We ran DFT (r2SCAN) on WTa2B2 (Pmmn) and found that its average volume per atom is 12.2 Å^3/atom.
We ran r²SCANh on Si3C3H4 (Imm2) and found that its average volume per atom is 10.9 Å^3/atom.
When ZnBiO2Cl (P4mm) is calculated with DFT (r2SCAN), the average volume per atom is 17.9 Å^3/atom.
We ran r²SCAN+D4 on Ta2Nb3O11Cl2 (Amm2) and found that its average volume per atom is 15.6 Å^3/atom.
When ZnMg2O3 (Cmc21) is calculated with r²SCAN+rVV10, the average volume per atom is 11.7 Å^3/atom.
We ran DFT (r2SCAN) on Pd2Tl2In (P-3m1) and found that its average volume per atom is 21.5 Å^3/atom.
When Ba4AsSe3 (I4/mmm) is calculated with r²SCAN+rVV10, the average volume per atom is 36.3 Å^3/atom.
We ran r²SCAN+U on W12Y11LiO48 (Cm) and found that its average volume per atom is 12.9 Å^3/atom.
When Y2BiInO7 (P-1) is calculated with DFT (r2SCAN), the average volume per atom is 13.4 Å^3/atom.
We ran DFT (r2SCAN) on Hf4As8O27 (P1) and found that its average volume per atom is 16.0 Å^3/atom.
We ran DFT (r2SCAN) on ThMg2Ca2Ge3O12 (I-42d) and found that its average volume per atom is 12.1 Å^3/atom.
We ran DFT (r2SCAN) on AlZn2Zr (P4/mmm) and found that its average volume per atom is 16.5 Å^3/atom.
When AlGa2Fe3 (Imma) is calculated with DFT (r2SCAN), the average volume per atom is 12.9 Å^3/atom.
We ran r²SCAN+rVV10 on Sn2Al3LaCa2O12 (I41/acd) and found that its average volume per atom is 12.2 Å^3/atom.
We ran DFT (r2SCAN) on AlBe8Cu3 (R3m) and found that its average volume per atom is 9.1 Å^3/atom.
We ran DFT (r2SCAN) on Ir2La2O (Fd-3m) and found that its average volume per atom is 18.8 Å^3/atom.